Calculated properties

| Compound | Space group | System | Method | Work function [eV] |
|---|---|---|---|---|
| TmNi2RuBe2 intermetallic | Cmmm | (201) surface plane, non-spin-polarized | LDA | 4.38 |